{"formula": "rhombohedral LaAlO3", "case": "P_{i}, using elemental reference phases for the atomic chemical potentials", "xc": "rev-vdW-DF2 with HSE06 band edges", "remark": "a lower state may be missing; not checked against measurements", "formation energy with the Fermi level at midgap [eV]": 6.89, "most stable charge state with the Fermi level at midgap [e]": 3}
{"formula": "α-As2Se3", "case": "W_{As}, occupying the 4e lattice site, which has 3 selenium nearest neighbours at 2.43 Å on average, with atoms exchanged with the pure elemental phases", "xc": "HSE", "remark": "a lower state may be missing; a hybrid suits this metal reservoir poorly; not checked against measurements", "formation energy with the Fermi level at midgap [eV]": 1.73, "most stable charge state with the Fermi level at midgap [e]": 0.00, "energy of formation for net charge +2 with the electron chemical potential at the VBM [eV]": 0.42, "energy of formation for net charge +1 with the electron chemical potential at the VBM [eV]": 1.01, "energy of formation for net charge 0 with the electron chemical potential at the VBM [eV]": 1.73, "energy of formation for net charge -1 with the electron chemical potential at the VBM [eV]": 3.16}
{"formula": "cubic ordered Ga0.875Al0.125As", "sg": "F-43m", "case": "Li_{i}, atomically ordered alloy, each species in equilibrium with its pure elemental phase", "xc": "HSE", "remark": "a lower state may be missing; not checked against measurements", "formation energy with the Fermi level at midgap [eV]": -0.42, "most stable charge state with the Fermi level at midgap [e]": 1, "energy of formation for net charge +1 with the electron chemical potential at the VBM [eV]": -1.16}
{"formula": "B-Nb2O5", "sg": "C2/c", "case": "Pt_{i}, using elemental reference phases for the atomic chemical potentials", "xc": "rev-vdW-DF2 with HSE06 band edges", "remark": "a lower state may be missing; an unsure finite-size correction; not checked against measurements", "formation energy with the Fermi level at midgap [eV]": 0.94, "most stable charge state with the Fermi level at midgap [e]": 4}
{"formula": "rhombohedral BaTiO3", "sg": "R3m", "case": "Ni on Ba's site, with the pure elements as reservoirs", "xc": "rev-vdW-DF2 with HSE06 band edges", "remark": "not checked against measurements", "formation energy with the Fermi level at midgap [eV]": 7.15, "most stable charge state with the Fermi level at midgap [e]": 1}
{"formula": "cubic ordered AlSb0.75As0.25", "sg": "P-43m", "case": "F_{i}, atomically ordered alloy, each species in equilibrium with its pure elemental phase", "xc": "r2SCAN+rVV10 with HSE06 band edges", "remark": "a lower state may be missing; not checked against measurements", "formation energy with the Fermi level at midgap [eV]": -3.40, "most stable charge state with the Fermi level at midgap [e]": -1}
{"formula": "luzonite Ga3AlAs4", "sg": "P-43m", "case": "Ge on Al's site, an ordered alloy, with the pure elements as reservoirs", "xc": "rev-vdW-DF2 with HSE06 band edges", "remark": "not checked against measurements", "formation energy with the Fermi level at midgap [eV]": 1.30, "most stable charge state with the Fermi level at midgap [e]": 1}
{"formula": "alpha-Bi2Te3", "case": "Mg_{Bi}, using elemental reference phases for the atomic chemical potentials", "xc": "HSE", "remark": "not checked against measurements", "formation energy with the Fermi level at midgap [eV]": -1.24, "most stable charge state with the Fermi level at midgap [e]": -1, "energy of formation for net charge -1 with the electron chemical potential at the VBM [eV]": -0.80}
{"formula": "orthorhombic ordered Mg0.5Zn0.5O", "sg": "Pmc21", "case": "N_{O}, ordered alloy, substitution at a 2a site surrounded by 2 magnesium and 2 zinc atoms on average 1.98 Å away, atoms exchanged with the pure elemental phases", "xc": "rev-vdW-DF2 with HSE06 band edges", "remark": "not checked against measurements", "formation energy with the Fermi level at midgap [eV]": 5.34, "most stable charge state with the Fermi level at midgap [e]": 0.00}
{"formula": "CuAu-I Ga0.5Al0.5As", "case": "Rh_{Al}, atomically ordered alloy, each species in equilibrium with its pure elemental phase", "xc": "HSE", "remark": "a hybrid suits this metal reservoir poorly; not checked against measurements", "formation energy with the Fermi level at midgap [eV]": 2.06, "most stable charge state with the Fermi level at midgap [e]": -1, "energy of formation for net charge +2 with the electron chemical potential at the VBM [eV]": 1.53, "energy of formation for net charge +1 with the electron chemical potential at the VBM [eV]": 1.67, "energy of formation for net charge 0 with the electron chemical potential at the VBM [eV]": 2.13, "energy of formation for net charge -1 with the electron chemical potential at the VBM [eV]": 2.99}
{"formula": "2H-MoSe2", "sg": "P63/mmc", "case": "molybdenum-site vanadium, using elemental reference phases for the atomic chemical potentials", "xc": "rev-vdW-DF2 with HSE06 band edges", "remark": "not checked against measurements", "formation energy with the Fermi level at midgap [eV]": -0.31, "most stable charge state with the Fermi level at midgap [e]": -1}
{"formula": "zinc-blende ZnS", "sg": "F-43m", "case": "C_{Zn}, using elemental reference phases for the atomic chemical potentials", "xc": "HSE", "remark": "not checked against measurements", "formation energy with the Fermi level at midgap [eV]": 6.68, "most stable charge state with the Fermi level at midgap [e]": 1, "energy of formation for net charge +2 with the electron chemical potential at the VBM [eV]": 4.30, "energy of formation for net charge +1 with the electron chemical potential at the VBM [eV]": 4.99, "energy of formation for net charge 0 with the electron chemical potential at the VBM [eV]": 7.09, "energy of formation for net charge -1 with the electron chemical potential at the VBM [eV]": 9.36}
{"formula": "B4 ZnO", "case": "Ce_{Zn}, using elemental reference phases for the atomic chemical potentials", "xc": "rev-vdW-DF2 with HSE06 band edges", "remark": "not checked against measurements", "formation energy with the Fermi level at midgap [eV]": -4.48}
{"formula": "trigonal YOF", "case": "Li_{Y}, using elemental reference phases for the atomic chemical potentials", "xc": "r2SCAN with HSE06 band edges", "remark": "not checked against measurements", "formation energy with the Fermi level at midgap [eV]": 6.02, "most stable charge state with the Fermi level at midgap [e]": -2}
{"formula": "cubic ordered AlSb0.125As0.875", "sg": "F-43m", "case": "C_{As}, ordered alloy, 24g site with 4-fold Al coordination, mean distance 2.47 Å, atoms exchanged with the pure elemental phases", "xc": "r2SCAN with HSE06 band edges", "remark": "not checked against measurements", "formation energy with the Fermi level at midgap [eV]": 2.12, "most stable charge state with the Fermi level at midgap [e]": -1}
{"formula": "orthorhombic Si2CN4", "sg": "Aea2", "case": "W_{i}, using elemental reference phases for the atomic chemical potentials", "xc": "r2SCAN with HSE06 band edges", "remark": "a lower state may be missing; not checked against measurements", "formation energy with the Fermi level at midgap [eV]": 3.17, "most stable charge state with the Fermi level at midgap [e]": 0.00}
{"formula": "alpha-TeO2", "sg": "P41212", "case": "vanadium (V, which isn't a vacancy) on Te's site, with the pure elements as reservoirs", "xc": "rev-vdW-DF2 with HSE06 band edges", "remark": "not checked against measurements", "formation energy with the Fermi level at midgap [eV]": -3.53, "most stable charge state with the Fermi level at midgap [e]": 1}
{"formula": "cubic ordered In0.25Al0.75P", "sg": "P-43m", "case": "Hf_{Al}, atomically ordered alloy, each species in equilibrium with its pure elemental phase", "xc": "HSE", "remark": "a hybrid suits this metal reservoir poorly; not checked against measurements", "formation energy with the Fermi level at midgap [eV]": 0.59, "most stable charge state with the Fermi level at midgap [e]": 1, "energy of formation for net charge +1 with the electron chemical potential at the VBM [eV]": -0.61, "energy of formation for net charge 0 with the electron chemical potential at the VBM [eV]": 1.33}
{"formula": "orthorhombic Ta3N5", "case": "Ag_{Ta}, 8f position, 6-fold N coordination at mean distance 2.09 Å, μi set to the elemental phases", "xc": "rev-vdW-DF2 with HSE06 band edges", "remark": "not checked against measurements", "formation energy with the Fermi level at midgap [eV]": 8.15, "most stable charge state with the Fermi level at midgap [e]": 2}
{"formula": "zinc-blende AlSb", "case": "Bi_{Sb}, using elemental reference phases for the atomic chemical potentials", "xc": "HSE", "remark": "not checked against measurements", "formation energy with the Fermi level at midgap [eV]": 0.54, "most stable charge state with the Fermi level at midgap [e]": 0.00, "energy of formation for net charge 0 with the electron chemical potential at the VBM [eV]": 0.54}
{"formula": "zinc-blende GaSb", "sg": "F-43m", "case": "Au on Ga's site, with the pure elements as reservoirs", "xc": "HSE", "remark": "an unsure finite-size correction; not checked against measurements", "formation energy with the Fermi level at midgap [eV]": 1.19, "most stable charge state with the Fermi level at midgap [e]": -1, "energy of formation for net charge 0 with the electron chemical potential at the VBM [eV]": 1.38, "energy of formation for net charge -1 with the electron chemical potential at the VBM [eV]": 1.63, "energy of formation for net charge -2 with the electron chemical potential at the VBM [eV]": 2.14}
{"formula": "cubic ordered Mg0.25Zn0.75Se", "sg": "P-43m", "case": "Au_{Zn}, atomically ordered alloy, each species in equilibrium with its pure elemental phase", "xc": "HSE", "remark": "a lower state may be missing; not checked against measurements", "formation energy with the Fermi level at midgap [eV]": 2.40, "most stable charge state with the Fermi level at midgap [e]": -1, "energy of formation for net charge +1 with the electron chemical potential at the VBM [eV]": 2.69, "energy of formation for net charge 0 with the electron chemical potential at the VBM [eV]": 2.83, "energy of formation for net charge -1 with the electron chemical potential at the VBM [eV]": 3.72}
{"formula": "ordered Ga₀.₁₂₅Al₀.₈₇₅N", "sg": "Cm", "case": "bismuth substituting for aluminum, at the 4b lattice site of an ordered alloy, with 4 nitrogen neighbours averaging 1.89 Å from the site, atoms exchanged with the pure elemental phases", "xc": "r2SCAN with HSE06 band edges", "remark": "not checked against measurements", "formation energy with the Fermi level at midgap [eV]": 7.70, "most stable charge state with the Fermi level at midgap [e]": 0.00}
{"formula": "3R-MoS2", "sg": "R3m", "case": "Ca on Mo's site, with the pure elements as reservoirs", "xc": "r2SCAN+rVV10 with HSE06 band edges", "remark": "not checked against measurements", "formation energy with the Fermi level at midgap [eV]": 2.56, "most stable charge state with the Fermi level at midgap [e]": -1}